When the (100) surface of HfTiO4 (Pmma) (3.9 Å film) is calculated with WC (remark: doubtful: it includes the strain energy of another functional's geometry), the surface energy σ is 0.83 J/m2.

When the Ga3AlN4 (010) surface (Cm) (8.0 Å thick film) is calculated with PET-MAD-S 1.6 (machine-learned potential), the surface energy σ is 2.06 J/m2.

We ran DFT (PBE) on the SnAgTeSe (11-20) surface (R3m) (8.4 Å thick film) and found that its surface energy σ is 0.25 J/m2.

We ran DFT (PBEsol) on a (001)-oriented surface of argutite (GeO2) (7.2 Å thick film) and found that its surface energy σ is 2.38 J/m2.